Simulation summary

Crystal, Method, Remark, Allen-Feldman thermal conductivity at 300 K [W/(m K)], Thermal diffusivity at 300 K [mm²/s]
melt-quenched amorphous GeAsTe (atomic ratio Ge:As:Te = 11:30:59), r2SCAN+rVV10, a learned potential made the glass; this method failed its lab check; its conductivities tend to be low, 0.123, 0.102
melt-quenched amorphous GeSiSe (atomic ratio Ge:Si:Se = 25:22:53), r2SCAN+rVV10, a learned potential made the glass; this method failed its lab check; its conductivities tend to be low, 0.185, 0.134
amorphous B48N44H8 at 2.924 g/cm³, r2SCAN+rVV10, a learned potential made the glass; this method failed its lab check; its conductivities tend to be low, 2.03, 0.850
"melt-quenched amorphous Zn–Ga–Sn–O (31.2 at.% Zn, 8.6 at.% Ga, 5.4 at.% Sn and 54.9 at.% O)", r2SCAN+rVV10, a learned potential made the glass; this method failed its lab check; its conductivities tend to be low, 0.791, 0.293
"melt-quenched amorphous Sn–W–Ge–O (20.8 at.% Sn, 5.7 at.% W, 5 at.% Ge and 68.6 at.% O)", r2SCAN+rVV10, a learned potential made the glass; this method failed its lab check; its conductivities tend to be low, 0.601, 0.273
melt-quenched amorphous GeAsSe (atomic ratio Ge:As:Se = 22:44:34), r2SCAN+rVV10, a learned potential made the glass; this method failed its lab check; its conductivities tend to be low, 0.167, 0.117
"melt-quenched amorphous Al–Nb–O (25.4 at.% Al, 10.4 at.% Nb and 64.2 at.% O)", r2SCAN+rVV10, a learned potential made the glass; this method failed its lab check; its conductivities tend to be low, 1.11, 0.463
melt-quenched amorphous GeAsSeS (atomic ratio Ge:As:Se:S = 21:22:51:6), r2SCAN+rVV10, a learned potential made the glass; this method failed its lab check; its conductivities tend to be low, 0.157, 0.117